First-principles data

NbWS2Se2, two-dimensional (2D) nanosheet
functional: DFT-PBEsol
mean density of states in a window of roughly ±0.2 eV centred on EF: 0.527 states/eV per atom

Ga5PAs4 [I-4], +1.5% biaxial strain in the (001) plane
functional: GW (G0W0 from PBE)
calculated bandgap: 0.94 eV
experiment: GaP0.2As0.8 (alloy, F-43m): band gap = 1.67 eV (polycrystal, 1e+17 carriers per cm³, 300 K, direct, electroreflectance)